First-principles data

| Formula | Space group | Case | Method | Remark | Substitution energy [eV] |
|---|---|---|---|---|---|
| GeHf2 | I4/mcm | antimony replacing hafnium, 1 in 16 | vdW-DF3-opt2 | doubtful: it includes the strain energy of another functional's geometry | 1.87 |